{"compound": "A15 Mo3Al", "space_group": "Pm-3n", "system": "Cr substituting for Al, 1 in 8", "method": "HSE06", "density of states within about 0.4 eV of the Fermi level [states/eV per atom]": 0.396, "spin polarisation near the Fermi level [%]": 8.67, "net spin moment of the cell [μB]": 3.558, "largest spin moment on one atom [μB]": 3.304}
{"compound": "magnesium cadmium mercury selenide (Mg2CdHgSe4)", "space_group": "P3m1", "system": "(11-20) surface plane, 10.7 Å thin film", "method": "HSE06", "mean distance to the nearest neighbour [Å]": 2.565, "distance between the film's outermost nuclei [Å]": 9.096, "shortest distance between two atoms [Å]": 2.478}
{"compound": "Ti2Ir2Co2GaAl", "space_group": "P-4m2", "method": "r²SCAN", "lattice constant a [Å]": 4.239, "lattice constant c [Å]": 5.999}
{"compound": "Zr2TiPdNi3P4", "space_group": "Pm", "method": "optPBE-vdW", "remark": "doubtful: it includes the strain energy of another functional's geometry", "formation energy [eV/atom]": -0.92}
{"compound": "SnGe3S4Se4", "space_group": "P222", "method": "r2SCAN+D3(BJ)", "electron effective mass [m_e]": 0.55}
{"compound": "Fe3Ga2 intermetallic", "space_group": "R-3m", "system": "(11-20) surface plane, 6.1 Å thin film", "method": "HSE06", "theoretical band gap [eV]": 0.00}
{"compound": "Bi3As2Se2", "space_group": "P-1", "method": "PET-MAD-S 1.6 (machine-learned potential)", "volume [Å³/atom]": 29.4}
{"compound": "gold tin antimonide (AuSn4Sb)", "space_group": "C2/c", "system": "(001) surface plane, 5.9 Å thin film", "method": "r²SCAN", "remark": "doubtful: it includes the strain energy of another functional's geometry", "surface energy [J/m2]": 0.26}
{"compound": "barium copper silicide (BaCuSi)", "space_group": "P2_13", "system": "neutral v_Si center, 24-site supercell", "method": "rev-vdW-DF2", "density of states within about 0.4 eV of the Fermi level [states/eV per atom]": 0.513}
{"compound": "SrMg2Zn2", "space_group": "I4/mmm", "system": "(100) surface, 8.8 Å film", "method": "r²SCAN", "mean distance to the nearest neighbour [Å]": 2.780, "distance between the film's outermost nuclei [Å]": 6.449, "shortest distance between two atoms [Å]": 2.508}
{"compound": "Ba2YO3F", "space_group": "P4/nmm", "system": "(100) surface, 4.3 Å film", "method": "r2SCAN+D3(BJ)", "ionization potential [eV]": 3.98}
{"compound": "BaSrIn2Al2Te8", "space_group": "P422", "method": "PET-MAD-S 1.6+D3(BJ) (machine-learned potential)", "volume [Å³/atom]": 35.7}
{"compound": "lead uranium cobalt oxide (Pb2UCoO6)", "space_group": "Fm-3m", "method": "PBEsol", "remark": "doubtful", "magnetic moment [μB/atom]": 0.30}
{"compound": "cesium scandium telluride (CsScTe2)", "space_group": "Cmcm", "method": "PBEsol", "volume [Å³/atom]": 34.5}
{"compound": "iron fluoride (FeF3)", "space_group": "I4_1/amd", "system": "Mn_Fe center, 1 in every 8 substituted", "method": "r2SCAN+rVV10", "substitution energy [eV]": -0.87}
{"compound": "AlB5N6 (100)", "space_group": "C2", "system": "7.9 Å thin film", "method": "MACE-MPA-0 (machine-learned potential)", "surface energy [J/m2]": 2.07}